| Formula | Space group | measured | Functional | Remark | Bulk modulus [GPa] |
|---|---|---|---|---|---|
| In₅PtY₃ | P6̄2m | - | DFT-PBEsol | - | 81 |
| InGa4Te7 | Pmn21 | - | PET-OMat-S (machine-learned potential) | - | 12 |
| IrO₄Sc | P2₁/c | - | SevenNet-0 (machine-learned potential) | - | 149 |
| CHf₄N₅Zr₂ | C2/m | - | DFT-PBEsol | - | 272 |
| FeLiPtTi | F4̄3m | - | DFT-PBEsol | - | 145 |
| AuLaZn₂ | Cmcm | - | MACE-MPA-0 (machine-learned potential) | - | 65 |
| Cl₆CsInMn | P312 | - | PET-OMat-S (machine-learned potential) | - | 15 |
| Mn₅RbS₈ | C2/m | - | SevenNet-l3i5 (machine-learned potential) | - | 10 |
| BaBi₅ | Immm | - | DFT-PBEsol | doubtful: it relaxed to a cell whose proportions differ from the given one's by over 8% | 39 |
| ordered H₂Al₀.₅In₀.₅Cl₅ | P1 | - | MACE-MPA-0+D3(BJ) (machine-learned potential) | - | 6 |
| ordered Mn₂CoSi₀.₇₅Ge₀.₂₅ | P4̄3m | - | PET-OMat-S (machine-learned potential) | - | 200 |
| Co₅V | Cmmm | - | MEAM (force field) | - | 191 |
| As₂HfMn₄ | P4₂/mnm | - | MACE-MPA-0 (machine-learned potential) | - | 128 |
| Hg4Pd5 | I4/mmm | - | MACE-MPA-0 (machine-learned potential) | - | 95 |
| AlCd₂CuS₄ | I4̄ | - | DFT-PBEsol | - | 74 |
| CoSnTcTi | F4̄3m | - | MACE-MPA-0 (machine-learned potential) | - | 190 |
| IrO₁₂Sc₆ | R3̄ | - | DFT-PBEsol | - | 173 |
| AuCa₄N₂Sn | Amm2 | - | PET-MAD-S 1.6 (machine-learned potential) | - | 53 |
| Fe₄Pt₅ | I4/mmm | - | MEAM (force field) | - | 232 |
| Al₂Se₆Zn₃ | R3 | - | DFT-PBEsol | - | 45 |
| AgCd₂Cu₃Ge₂Te₈ | C2 | - | PET-MAD-S 1.6+D3(BJ) (machine-learned potential) | - | 50 |
| As₅P₃ | P1 | - | r2SCAN+D3(BJ) | - | 33 |
| MgPd₃ | Fmmm | - | DFT-r2SCAN | - | 144 |
| chalcopyrite AgGaS₂ | I4̄2d | bulk modulus = 67 GPa (chalcopyrite) | DFT (LDA) | - | 79 |
| C₂SbSnZr₄ | P6̄m2 | - | PET-OMat-S (machine-learned potential) | - | 127 |
| W₂Zr | P6₃/mmc | - | PET-OMat-S (machine-learned potential) | - | 198 |
| Mg3Zn2 | Immm | - | PET-OMat-S (machine-learned potential) | - | 46 |
| AlHf₂Pt₂Sb | I4̄2d | - | DFT-PBEsol | - | 152 |
| stannite Cu₂GeHgTe₄ | - | - | PET-OMat-S (machine-learned potential) | - | 46 |
| Fe2CoNi3 | Cmmm | - | MEAM (force field) | - | 191 |
| Ag₂Au₂Pd₅Sn₃ | Imm2 | - | PET-MAD-S 1.6 (machine-learned potential) | - | 110 |
| Mg₂P₄PbSi | I4̄ | - | PET-OMat-S+D3(BJ) (machine-learned potential) | - | 65 |